Within r²SCAN+rVV10, Sn-site Li in 4H-tin(IV) sulfide (1 in 8) is found to have a substitution energy E_sub of 2.81 eV. Ru-site Ni in Ga3Mg3Ru2 (P-62m) (1 in 6) was studied in rev-vdW-DF2 (remark: doubtful: it includes the strain energy of another functional's geometry), where its substitution energy E_sub equals -0.03 eV.